formula, symmetry, theory, result
CsRbSn2Sb2, "P3m1, trigonal", r2SCAN+rVV10, energy separation between the two highest valence bands 0.71 eV
MnS2, P-3m1, r2SCAN+rVV10, net magnetization 0.00 Bohr magnetons per atom